Within r²SCAN+rVV10, BiAsSe (Pnma, no. 62) is found to have a lowest formation energy of an A_B + B_A antisite defect pair of 0.49 eV.
Within r2SCAN meta-GGA, PbBi2S4 (Pnma) is found to have a lowest formation energy of an A_B + B_A antisite defect pair of 0.21 eV.